| Compound | System | Method | Calculated E<sub>g</sub> [eV] | measured |
|---|---|---|---|---|
| CsCl-type CuSc(110) | film 13.8 angstroms in thickness | PBE | 0.0 | bulk CuSc (CsCl type, Pm-3m): band gap = 0 eV (a metal, no gap) |